{"formula": "gallium(II) selenide", "sg": "P-6m2, No. 187", "case": "Sn replacing Se (Sn(Se)) (site 1 of 2), 1 in 16", "xc": "rev-vdW-DF2", "remark": "doubtful: it includes the strain energy of another functional's geometry", "substitutional energy [eV]": 2.54}
{"formula": "AgO2Pt", "sg": "P2/m, No. 10", "case": "(001) slab, 19.5 Å film", "xc": "DFT (PBEsol)", "E_vac − EF [eV]": 5.59}
{"formula": "HfNb2MoC4", "sg": "C2/m", "xc": "r2SCAN meta-GGA", "cell volume per atom [Å³ per atom]": 11.3}
{"formula": "ZrSn4S10", "sg": "C2/m", "case": "sheet, 1 layer", "xc": "HISS", "electron affinity (EA) [eV]": 5.52}
{"formula": "C5Si3TaTi", "sg": "P3m1, No. 156", "case": "N replacing C (N(C)) (site 2 of 5), 1 in 20", "xc": "r2SCAN+D3(BJ)+SOC", "mean density of states in a window of roughly ±0.4 eV centred on EF [states/eV per atom]": 0.166}
{"formula": "AuSbSe3Sr", "sg": "P21/m, No. 11", "case": "Y replacing Sr (Y(Sr)), 1 in 4", "xc": "DFT (PBEsol)", "substitutional energy [eV]": -0.14}
{"formula": "Ba2MnO4", "sg": "I4/mmm, No. 139", "xc": "HSE06 hybrid DFT", "remark": "not the ground state", "largest single-site spin moment (m_max) [Bohr magnetons]": 2.766}
{"formula": "AlMoNiTa", "sg": "F-43m, No. 216", "case": "(110) slab, 4.3 Å film", "xc": "r2SCAN meta-GGA", "E_vac − EF [eV]": 4.42}
{"formula": "Cu2HgSeSnTe3", "sg": "Cm, No. 8", "case": "As replacing Se (As(Se)), 1 in 4", "xc": "HSE06 hybrid DFT", "remark": "doubtful: it includes the strain energy of another functional's geometry", "substitutional energy [eV]": 1.20}
{"formula": "MnNa2O4Sn", "sg": "P2/m, No. 10", "case": "neutral interstitial H (H(i)), 32-atom cell", "xc": "HSE06 hybrid DFT", "net magnetic moment of the simulation cell (spin only) [Bohr magnetons]": 19.58, "largest single-site spin moment (m_max) [Bohr magnetons]": 4.561}
{"formula": "Br6CsFrMn2", "sg": "P-6m2, No. 187", "xc": "LDA+U+SOC", "remark": "not the ground state", "net magnetic moment μ [μ_B/atom]": 1.00}
{"formula": "Zn3Se2Te", "sg": "Cc", "case": "As substituting for Te, 16.7% As", "xc": "DFT-LDA", "calculated maximum gap around the Fermi energy [eV]": 1.099, "calculated ε(lowest unoccupied) − ε(highest occupied) [eV]": 0.000}
{"formula": "CGeSi12", "sg": "R3m, No. 160", "xc": "HISS", "mean density of states in a window of roughly ±0.4 eV centred on EF [states/eV per atom]": 0.014}
{"formula": "Hf2TiMoN2", "sg": "Amm2", "case": "(010) surface, 7.5 Å film", "xc": "optB88-vdW", "calculated E_gap [eV]": 0.00}
{"formula": "As4GeSnZn2", "sg": "I-4, No. 82", "xc": "DFT (PBEsol)", "cell volume per atom [Å³ per atom]": 23.7}
{"formula": "cubic dimagnesium germanide", "case": "(111) slab, 14.7 Å film", "xc": "r2SCAN+D3(BJ)", "electron affinity (EA) [eV]": 2.60}
{"formula": "Cu3AsS4", "sg": "P-43m", "case": "V substituting for As, 1 in 4", "xc": "r2SCAN+rVV10+SOC", "remark": "doubtful: the average over energy may be far from the value at the Fermi level itself, and can even change the other way", "mean density of states in a window of roughly ±0.4 eV centred on EF [states/eV per atom]": 0.331}
{"formula": "I4InRb2Tl", "sg": "P2/m, No. 10", "case": "Se replacing I (Se(I)) (next to 2 In, 3 Rb and 1 Tl), 1 in 16", "xc": "DFT (PBEsol)", "net magnetic moment of the simulation cell (spin only) [Bohr magnetons]": 1, "largest single-site spin moment (m_max) [Bohr magnetons]": 0.205}
{"formula": "Mo2S8WZr", "sg": "P3m1, No. 156", "case": "neutral S vacancy (V(S)) (site 4 of 8), 36-atom cell, from the pure elements", "xc": "optB88-vdW", "remark": "doubtful: it includes the strain energy of another functional's geometry", "defect formation energy [eV]": 3.55}
{"formula": "Pt2S2SeTe", "sg": "P3m1, No. 156", "xc": "HSE06+D3(BJ)", "mean density of states in a window of roughly ±0.4 eV centred on EF [states/eV per atom]": 0.139}
{"formula": "Bi2CaS4", "case": "freestanding sheet", "xc": "HSE06 hybrid DFT", "ionization potential [eV]": 7.02}
{"formula": "Al2AuCaPt", "sg": "P4/nmm, No. 129", "case": "(100) slab, 4.3 Å film", "xc": "r2SCAN meta-GGA", "E_surf [J/m²]": 1.06}
{"formula": "AlGeO3", "sg": "P-31m, No. 162", "case": "(10-10) slab, 12.6 Å film", "xc": "vdW-DF", "ionization potential [eV]": 6.71}
{"formula": "dicesium cerium hexachloride", "sg": "P-3m1, No. 164", "xc": "r2SCAN meta-GGA", "formation enthalpy [eV per atom]": -2.37, "measured": "Cs2CeCl6 (phase not stated): formation enthalpy = -1974.1 kJ/mol, or -2.2733 eV/atom (298 K)"}